Calculated properties

HSE06+D3(BJ) run on C14H20CuF12N2O2 in P2/c, at a pressure of 1.5 GPa finished: magnetic moment = 0.02 μB/atom
DFT-r2SCAN run on Zr2Pd2InP in I-42d finished: density = 7.544 g/cm³, mean distance to the nearest neighbour = 2.646 Å, lattice constant a = 6.171 Å, lattice constant c = 12.51 Å, mean distance from the P site to its 4 nearest neighbours = 2.613 Å